DFT results

crystal & symmetry & method & result & measured \\
\hline
ordered Rb$_{0.5}$Na$_{0.5}$Br & R$\bar{3}$m & r2SCAN+rVV10 & electron mass (in the ab plane) 0.37 m_e; electron mass (along c) 0.36 m_e & - \\
Na$_3$ScSi$_2$O$_7$ & Pnma & DFT-r2SCAN & electron mass (along b) 0.55 m_e; electron mass (along a) 0.60 m_e; electron mass (along c) 0.63 m_e & - \\
IrSiTe & P2$_{1}$/c & DFT-r2SCAN & electron mass (at 21° from a) 0.89 m_e; electron mass (along b) 0.97 m_e; electron mass (at 21° from the normal to the ab plane) 1.4 m_e & - \\
WO$_{3}$ (tungstic oxide) & P$\bar{4}$2$_{1}$m & DFT-r2SCAN & electron mass (in the ab plane) 0.26 m_e & WO3 (P21/c): electron mass = 0.9 m_e (298 K, approximate value) \\
NiFe5(PO4)6 & P1 & r2SCAN+U & electron mass (at 15° from [01−1]) 32 m_e & - \\
TiOF (titanium(III) oxyfluoride) & Pmmn & r2SCAN+U+rVV10 & electron mass (along b) 0.70 m_e; electron mass (along a) 4.6 m_e & - \\
LiPbClF2 & Cmcm & DFT-r2SCAN & electron mass (along c) 0.74 m_e; electron mass (along a) 1.3 m_e; electron mass (along b) 1.9 m_e & - \\
In$_{5}$Bi$_{3}$S$_{12}$ & C2/m & DFT-r2SCAN & electron mass (along b) 0.42 m_e; electron mass (at 8° from c) 1.6 m_e; electron mass (at 8° from the normal to the bc plane) 5.2 m_e & - \\
Na3In2GaO6 & C2/m & DFT-r2SCAN & electron mass (along b) 0.29 m_e; electron mass (along a) 0.29 m_e; electron mass (normal to the ab plane) 0.38 m_e & - \\
NdCs$_{3}$Sb$_{2}$O$_{6}$ & P$\bar{3}$m1 & DFT-r2SCAN & electron mass (in the ab plane) 1.1 m_e; electron mass (along c) 10 m_e & - \\
HfKPS$_{5}$ & C2/m & r2SCAN+rVV10 & electron mass (along b) 0.50 m_e; electron mass (at 7° from a) 4.4 m_e; electron mass (at 7° from the normal to the ab plane) 12 m_e & - \\
Ba2Ti11O24 & P1 & DFT-r2SCAN & electron mass (along c) 2.8 m_e & - \\
C$_{8}$H$_{12}$N$_{2}$O$_{6}$ & P2$_{1}$ & r2SCAN+rVV10 & electron mass (at 6° from c) 1.9 m_e; electron mass (along b) 3.4 m_e; electron mass (at 6° from the normal to the bc plane) 22 m_e & - \\
C$_{12}$H$_{10}$Cl$_{2}$NNaO$_{5}$ & P$\bar{1}$ & r2SCAN+rVV10 & electron mass (at 3° from a) 4.3 m_e; electron mass (at 3° from b) 15 m_e & - \\
Pb$_{2}$OBrF & Cmme & DFT-r2SCAN & electron mass (along a) 0.31 m_e; electron mass (along c) 0.35 m_e; electron mass (along b) 0.46 m_e & - \\
InSc$_{2}$Na$_{3}$S$_{6}$ & C2/m & DFT-r2SCAN & electron mass (along b) 0.55 m_e; electron mass (at 2° from a) 0.56 m_e; electron mass (at 2° from the normal to the ab plane) 7.3 m_e & - \\
AlHg$_{2}$AgTe$_{4}$ & I$\bar{4}$2m & r2SCAN+rVV10 & electron mass (in the ab plane) 0.064 m_e; electron mass (along c) 0.072 m_e & - \\
TiCeO$_{4}$ & P2/c & DFT-r2SCAN & electron mass (at 19° from the normal to the bc plane) 5.0 m_e; electron mass (at 19° from c) 22 m_e; electron mass (along b) 28 m_e & - \\
ordered GaTeI$_{0.5}$Cl$_{0.5}$ & Cm & r2SCAN+rVV10 & electron mass (along b) 0.15 m_e; electron mass (at 18° from c) 0.53 m_e; electron mass (at 18° from the normal to the bc plane) 3.3 m_e & - \\
Fr$_{2}$GeCl$_{4}$ & I4/mmm & r2SCAN+rVV10 & electron mass (in the ab plane) 0.23 m_e; electron mass (along c) 9.5 m_e & - \\
Sr3(PO4)2 & Cmce & DFT-r2SCAN & electron mass (along a) 0.49 m_e; electron mass (along c) 0.52 m_e; electron mass (along b) 0.52 m_e & - \\
Li6Si2O7 & P-421m & DFT-r2SCAN & electron mass (in the ab plane) 0.62 m_e; electron mass (along c) 0.76 m_e & - \\
CrGdF$_{6}$ & R$\bar{3}$ & r2SCAN+U & electron mass (in the ab plane) 12 m_e; electron mass (along c) 7.8 m_e & - \\
AuCsCl$_{2}$ & R$\bar{3}$m & r2SCAN+rVV10 & electron mass (in the ab plane) 1.1 m_e; electron mass (along c) 0.58 m_e & - \\